Calculated properties

| Compound | Symmetry | Theory | Total magnetic moment per atom [Bohr magnetons per atom] |
|---|---|---|---|
| CaGeO3 perovskite | Pnma | r²SCAN | 0.00 |
| orthorhombic CoTh₃Si₂ | Pnma | r²SCAN | 0.18 |
| tetragonal Bi₅Sr₈As | I4̄ | GGA-PBEsol | 0.00 |
| tetragonal Pt₇Sb₃ | I4/mmm | r²SCAN | 0.00 |
| monoclinic TaTiCaNaO₆ | Pc | r²SCAN | 0.00 |
| orthorhombic HfK₂Se₃ | Cmc2₁ | r²SCAN+rVV10 | 0.00 |
| Ga36TeSe35 | P3m1 | HSE06+D3 | 0.00 |
| tetragonal SnCdRb₂Te₄ | I4̄2m | r²SCAN | 0.00 |